Simulation summary

M-phase (P21/c) Hf$_{0.5}$Zr$_{0.5}$O$_{2}$ ($\bar{1}$01) film with 8 layers of metal ions and vacuum on both sides, Hf and Zr on alternating planes, each surface covered with 3 HF per 35 Å² cell
functional: LDA on r2SCAN+rVV10 geometries
remark: not checked against measurements
surface energy per unit area (mean of both faces, relative to the crystal and free HF at 0 K): -1.18 J/m²
total energy referenced to the bulk monoclinic (P21/c) crystal and isolated HF molecules at T = 0 K: -323.3 meV per cation
adsorption energy per HF relative to the bare film (negative if favorable): -2.012 eV

unsupported 6-cation-layer ZrO$_{2}$ (100) slab cleaved from the antipolar Pbca phase, hkl relative to a 10.1 Å × 5.3 Å × 5.1 Å cell, unpassivated
functional: one-shot HSE06 on r2SCAN+rVV10 orbitals and geometries
remark: not checked against measurements
surface energy per unit area (mean of both faces): 1.75 J/m²
energy with respect to the bulk monoclinic (P21/c) phase: 543.1 meV per cation
energy of the parent bulk crystal relative to the bulk monoclinic (P21/c) phase: 54.5 meV per cation

M-phase (P21/c) HfO$_{2}$ (001) film with 6 layers of metal ions and vacuum on both sides, 2 O replaced by NH on each surface per 26 Å² cell
functional: HSE06 on r2SCAN+rVV10 geometries
remark: not checked against measurements
surface energy per unit area (mean of both faces, relative to the crystal and free NH3 and H2O at 0 K): 2.77 J/m²
formation energy relative to bulk monoclinic P21/c and gas-phase NH$_{3}$ and H$_{2}$O at 0 K: 759.6 meV per cation
reaction energy ΔE per replacement of O with NH on the pristine film, consuming NH$_{3}$ and releasing H$_{2}$O (negative if favourable): 0.952 eV